Compound	Symmetry	Case	Functional	Net spin on the atom (in its Voronoi cell) [electrons]
Si	-	interstitial C adjacent to interstitial C, charge -1, spin 1/2, about Cs symmetry, nucleus: Si with 2 C at 1.78 to 1.86 Å and 3 Si at 2.32 to 2.48 Å, 1.86 Å from the atom with the most spin, mean of 2 alike	PBEsol on HSE06 geometries	0.021
4H-SiC	#186	missing Si atom adjacent to a Ti atom occupying a Si lattice site, 4H polytype, charge -3, spin 1/2, on the hexagonal site of Si and the quasi-cubic site of Si, about C1 symmetry, nucleus: Si with 4 C at 1.83 to 1.91 Å, 1.83 Å from the atom with the most spin, the lower in isotropic coupling's size of 2 such	PBEsol on HSE06 geometries	0.013